| formula | symmetry | case | method | result |
|---|---|---|---|---|
| AgMnSe2 | P-3m1 | (11-20) surface, 5.6 Å film | DFT-r2SCAN | vacuum work function 5.46 eV |
| AsBa₂ | Fm3̄m | (110) facet, 16.4 Å film | DFT-r2SCAN | mean nearest-neighbor separation 3.343 angstrom; z_max − z_min of the slab's atomic positions 13.92 angstrom; min. internuclear distance 3.322 angstrom |
| CaIn₄MgNi₂ | Amm2 | (010) facet, 10.5 Å film | DFT-PBEsol | surface energy σ 1.11 J m-2 |
| Ag₅Cu | P4/mmm | (110) facet, 6.0 Å film | DFT-PBEsol | surface energy σ 1.20 J m-2 |